formula	case	method	remark	transition level above valence band of 3C-SiC (0/-1) [eV]
a Si dangling bond (backed by two C and one O) near the interface of SiO2 on 3C-SiC(001)	0.8 Å into the 3C-SiC from interface 1	HISS	one site in one model; one charge is only metastable; the same calculation in HSE06 failed its lab check	3.14